According to ωB97X-D3(BJ), the complex of Al(N(CH3)2)2(CH3S) with HN(CH3)2 formed in the gas-phase protolysis of Al(N(CH3)2)3 by CH3SH (S = 0) has an entropy change from the isolated reactants at 298 K and 1 bar of -153.8 J/(mol K) and a Hirshfeld charge of the first reactant fragment of 0.09 e.
At the ωB97X-D3(BJ) level, the post-reaction complex for the gas-phase ligand metathesis Ti(CH3)2F2 + Al(CH3)3 → Ti(CH3)3F + Al(CH3)2F (S = 0) shows an entropy change from the isolated reactants at 298 K and 1 bar of -171.6 J/(mol K), an internuclear distance R(F–Al) of the additional bond between the two reactant fragments of 1.81 angstrom, a F-Al Mayer bond order (extra bond between the reactants) of 0.59 and a Hirshfeld charge of the first reactant fragment of -0.05 e.
At the ωB97X-D3(BJ) level, the post-reactive complex in the gas-phase abstraction reaction of ZrF4 with SiCl3 to give ZrF3 and SiCl3F (calculated as a doublet) shows an entropy change from the isolated reactants at 298 K and 1 bar of -159.1 J/(mol K), a Zr-Cl distance (shortest additional bond between the two reactants) of 2.54 Å, a Zr-Cl Mayer bond order (shortest additional bond between the two reactants) of 0.61, a Zr-Cl distance (longest additional bond between the two reactants) of 2.79 Å, a Zr-Cl Mayer bond order (longest additional bond between the two reactants) of 0.31 and a Hirshfeld charge of the first reactant fragment of -0.24 e.
According to ωB97X-D3(BJ), the initial complex formed between ScBr2F and HF in the gas phase before protolytic cleavage to ScBrF2 and HBr (S = 0) has an entropy change from the isolated reactants at 298 K and 1 bar of -123.3 J/(mol K) and a Hirshfeld charge of the first reactant fragment of -0.13 e.
At the ωB97X-D3(BJ) level, the initial complex formed between In(OH)2F and H2O in the gas phase before protolytic cleavage to In(OH)3 and HF (S = 0) shows an entropy change from the isolated reactants at 298 K and 1 bar of -123.1 J/(mol K) and a Hirshfeld charge of the first reactant fragment of -0.20 e.
At the ωB97X-D3(BJ) level, the product complex of the gas-phase abstraction Al(N(CH3)2)3 + NH2 → Al(CH3NCH2)(N(CH3)2)2 + NH3 (calculated as a doublet) shows an entropy change from the isolated reactants at 298 K and 1 bar of -124.8 J/(mol K), an internuclear distance R(Al–N) of the additional bond between the two reactant fragments of 2.05 angstrom, an Al-N Mayer bond order (extra bond between the reactants) of 0.60, a Hirshfeld charge of the first reactant fragment of -0.13 e and an excess of spin-up over spin-down electrons on the first reactant's atoms of 0.99.
According to ωB97X-D3(BJ), the initial complex formed between Ti(CH3)Cl3 and H2O2 in the gas phase before protolytic cleavage to Ti(OOH)Cl3 and CH4 (S = 0) has an entropy change from the isolated reactants at 298 K and 1 bar of -154.4 J/(mol K) and a Hirshfeld charge of the first reactant fragment of -0.14 e.
According to ωB97X-D3(BJ), an intermediate of the gas-phase ligand exchange RhCl(CO)2 + BBr3 → RhBr(CO)2 + BBr2Cl (singlet, with both the old and the new bonds) has an entropy change from the isolated reactants at 298 K and 1 bar of -173.6 J/(mol K) and a Hirshfeld charge of the first reactant fragment of 0.21 e.
According to ωB97X-D3(BJ), the prereactive complex in the gas-phase abstraction reaction of Cl atoms with Pt(CH3)2(CO)2 forming Pt(CH2)(CH3)(CO)2 and HCl (calculated as a doublet) has an entropy change from the isolated reactants at 298 K and 1 bar of -112.8 J/(mol K), an internuclear distance R(Pt–Cl) of the additional bond between the two reactant fragments of 2.46 angstrom, a Pt-Cl Mayer bond order (extra bond between the reactants) of 0.73, a Hirshfeld charge of the first reactant fragment of 0.33 e and an excess of spin-up over spin-down electrons on the first reactant's atoms of 0.66.
At the ωB97X-D3(BJ) level, the product complex of the gas-phase ligand exchange Hf(N(CH3)2)3Cp + AlCl3 → Hf(N(CH3)2)2CpCl + Al(N(CH3)2)Cl2 (S = 0) shows an entropy change from the isolated reactants at 298 K and 1 bar of -238.2 J/(mol K), an internuclear distance R(N–Al) of the additional bond between the two reactant fragments of 1.89 angstrom, a N-Al Mayer bond order (extra bond between the reactants) of 0.74 and a Hirshfeld charge of the first reactant fragment of 0.34 e.
According to ωB97X-D3(BJ), the entrance-channel complex of the gas-phase Pt(CH2CHCH2)2 + Ga(CH3)3 → Pt(CH2CHCH2)(CH3) + Ga(CH2CHCH2)(CH3)2 exchange reaction (S = 0) has an entropy change from the isolated reactants at 298 K and 1 bar of -183.2 J/(mol K), an internuclear distance R(Pt–Ga) of the additional bond between the two reactant fragments of 2.78 angstrom, a Pt-Ga Mayer bond order (extra bond between the reactants) of 0.26 and a Hirshfeld charge of the first reactant fragment of 0.24 e.
According to ωB97X-D3(BJ), the Al(CH3)2Cl···CF3 pre-reaction complex for gas-phase abstraction leading to Al(CH2)(CH3)Cl + CHF3 (calculated as a doublet) has an entropy change from the isolated reactants at 298 K and 1 bar of -146.6 J/(mol K), an internuclear distance R(Al–C) of the additional bond between the two reactant fragments of 2.62 angstrom, an Al-C Mayer bond order (extra bond between the reactants) of 0.18, a Hirshfeld charge of the first reactant fragment of -0.15 e and an excess of spin-up over spin-down electrons on the first reactant's atoms of 0.15.